{"compound": "amorphous In-Ga-Zn-O (In:Ga:Zn = 10:1:1)", "system": "In atom (with a share of the trapped electrons; neighbours O at 2.08, 2.13, 2.20 and 2.24 Å; nearest metal Zn at 2.85 Å; 2.09 Å from the defect) at an O vacancy (charge 0; the missing O was bonded to 3 In; nearest metals In at 2.0 Å, In at 2.1 Å, In at 2.3 Å, In at 2.9 Å and Zn at 3.2 Å)", "method": "LAK on r2SCAN geometries", "remark": "such values missed their lab check, which had only other elements; a learned potential made the glass; it may ionize in a larger cell", "quadrupole coupling C_Q of ¹¹⁵In [MHz]": -90, "field-gradient asymmetry η": 0.37}